Computed values

* gaseous Co(OH)(CO)2: ωB97M-V//ωB97X-D3(BJ) spin multiplicity M of the ground electronic state 3
* clean Si(100)-p(2×2) surface with asymmetric dimers, surface Si atom (bonded to 3 Si, and to N of the adsorbate; 0.5 Å below the adsorbate-free surface's top heavy atom) beside intact adsorbed EtNH2, coverage 0.85 per nm²: PBEsol ΔSCF on r2SCAN+rVV10 geometries binding energy Eb of the silicon 2p3/2 level with respect to the vacuum level of the surface without adsorbates (calibrated to one measured line) 105.01 eV, Si 2p3/2 binding energy shift relative to the substrate peak 0.67 eV
* ordered AlSb0.75As0.25 (P-43m), palladium-on-aluminum substitution (PdAl), an ordered alloy: r2SCAN+rVV10 with HSE06 band edges (remark: spin-orbit coupling matters here, and is left out; less sure for a partly filled d or f shell) (0/1+) level relative to the valence band maximum 0.34 eV, (0/1+) level's depth below the conduction band minimum 1.08 eV, (1-/0) level relative to the valence band maximum 0.73 eV, (1-/0) level's depth below the conduction band minimum 0.69 eV
* reaction Al(CH3CH(CH2)CH3)2(Me-amd)* → Al(CH3CH(CH2)CH3)(Me-amd)* + CH3CH(CH2)CH3* on Al/Cu-terminated θ-CuAl2(101), Me-amd: N,N'-dimethylacetamidinate: harmonic transition-state theory on optB88-vdW//rev-vdW-DF2 (remark: the same calculation in rev-vdW-DF2 missed its lab check on barriers) base-10 logarithm of the forward reaction rate constant in s⁻¹ at 200 °C 8.3, base-10 logarithm of the forward reaction rate constant in s⁻¹ at 300 °C 9.0, base-10 logarithm of the forward reaction rate constant in s⁻¹ at 400 °C 9.6, log10 of the reverse reaction rate per site in s⁻¹ at unit coverages and 300 °C 5.7, log10 of the fraction of gas-phase collisions with the surface that lead to reaction at 300 °C 0.0
* CuAu-I ordered In0.5Ga0.5As (P-4m2), platinum-on-gallium substitution (PtGa), an ordered alloy, in its lowest form at each charge: DFT-HSE06 (remark: not checked against measurements) minimum principal component of the elastic dipole tensor, charge state -1, Fermi level at the valence band maximum (positive for expansion) -6.7 eV, intermediate principal value of the elastic dipole tensor (positive = expansive) for charge state -1, Fermi level at the VBM 1.0 eV, maximum eigenvalue of the elastic dipole tensor Pij for q = -1 and EF = E_VBM (positive = expansive) 1.0 eV
* Ta migration along the hcp Ru (11-21)[1-100] symmetric tilt GB: DFT-PBEsol (remark: the same calculation in r2SCAN missed its lab check) activation energy Q for diffusion parallel to [1-100], incl. any defect formation 3.47 eV, activation energy Q for diffusion parallel to [11-2-6], incl. any defect formation 3.47 eV, activation energy in the easiest direction minus the bulk value -1.89 eV, Qgb − Qv + E_seg (minimum over directions, E_seg < 0 for segregation) -2.23 eV
* AlN, boron-vacancy pair (BAl–VN), charge 0, spin 1/2, about Cs symmetry: PBEsol on HSE06 geometries summed spin population Σρ(Al) 0.31 electrons, summed spin population Σρ(B) 0.46 electrons, summed spin population Σρ(N) 0.23 electrons
* P (Cmce), black-phosphorus-type structure, axes a < c < b, in tension along [001], other stresses relaxed: r2SCAN+rVV10 stiffness of the softest long-wavelength acoustic mode at a tensile strain of 25% -0.6 GPa
* a Si dangling bond (backed by three O) near the interface of SiO2 on Si(001) (model 2), 2.6 Å into the amorphous SiO2 from interface 1, total charge 0, reaction: Si-H + H2S → Si-SH + H2: DFT-HSE06 (remark: one path at one site in one model; more than one step, with one saddle converged; not checked against measurements) transition state (TS) energy with the non-interacting neutral passivated defect and H2S gas molecule as the reference 2.75 eV
* titanium-doped In2O3 (Ia-3) containing 4.8×10²⁰ cm⁻³ of substitutional Ti_In (1.56% of that sublattice), periodic array of neutral dopants, site beside 6 O, at the undoped r2SCAN lattice, site symmetry 2, no spin-orbit coupling: LAK on r2SCAN geometries (remark: the same calculation in HSE06 missed its lab check; another form is close in energy, and other methods may prefer it) calculated Δ(EC − EV) of the pristine host with the same density n of jellium-compensated electrons -0.002 eV, absorption-edge blueshift for the pristine host with as many added electrons and a uniform compensating background 0.820 eV, electron optical mass in the jellium-doped pure host at equal carrier density 0.334 m₀, unscreened free-carrier plasma energy of the undoped crystal with as many electrons and a uniform neutralising background 1.40 eV
* indium gallium oxide (amorphous, 1 In per 1 Ga), O atom (bonded to 3 In; to 3 In and 1 Ga without the defect; 2.32 Å from the defect) at an O vacancy with one H 3.0 Å away (charge +1; as H on metal; the missing O was bonded to 2 In and 2 Ga; the metals nearest to the vacant site are In at 2.2 Å, Ga at 2.4 Å, Ga at 2.4 Å, In at 2.8 Å and Ga at 3.4 Å): LAK on r2SCAN geometries (remark: such values missed their lab check; a learned potential made the glass; the sign means little, as η is near 1) ¹⁷O quadrupolar coupling constant C_Q 4.34 MHz
* fully H-terminated diamond(111), one H per top-layer C, N atom (in C6H18HfN3; bonded to 2 C and Hf; one of 3 alike) of the adsorbed product of the step C-H* + Hf(NMe2)4 → C-Hf(NMe2)3* + HNMe2, coverage 1.14 per nm²: PBEsol ΔSCF on r2SCAN+rVV10 geometries (remark: its lab check passed, but had no case like this; the product may have lower forms) binding energy Eb of the nitrogen 1s level with respect to the vacuum level of the surface without adsorbates (calibrated to one measured line) 402.69 eV
* protolytic ligand substitution of InF3(g) with CH3C(O)OH(g) that produces In(CH3C(O)O)F2(g) and releases HF(g): PBE0-D3(BJ)//ωB97X-D3(BJ) heat of reaction ΔH at 298 K -68.8 kJ/mol
* the reaction SiHCl3* → SiCl3* + H* on Si-terminated CoSi2(111) precovered with 1.8 PF3 per nm², 1.12 nm² cell: rev-vdW-DF2 (remark: this method missed its lab check on clean surfaces' barriers; DFT didn't follow the whole path) activation energy (Ea) relative to the adsorbed reactant state 0.65 eV, transition-state energy referenced to the vapour-phase reactant 0.17 eV, ETS(covered) − ETS(clean), both relative to the gas phase -0.04 eV
* interstitial F in amorphous InGaZnO4 (cooled at 3 K/ps), at a site where it rests at charge -1 as a fluoride ion, with F bonded to Ga at 2.00 Å, Zn at 2.13 Å, In at 2.30 Å, Fermi level at the conduction band minimum, against ½F2: HSE06 (relaxed in HSE06) (remark: a learned potential made the glass; not checked against measurements; one site in one model; includes a lasting rearrangement of the glass) formation energy in charge state -1 -3.37 eV
* (2×2) phase of fcc-site O on Ir(111) at 1/4 ML coverage, C atom (bonded to 2 H and 2 C) of intact adsorbed EtCOOH, coverage 0.98 per nm²: r2SCAN ΔSCF on r2SCAN+rVV10 geometries (remark: not checked against measurements; at best metastable, as a reacted form is lower) initial-state part of the C 1s shift (relative to C bonded to 2 H and 2 C in gaseous EtCOOH, after adding the adsorbate-free surface's work function) 1.18 eV